## TaAsTe (Immm)
r²SCAN results
enthalpy of formation: -0.38 eV/atom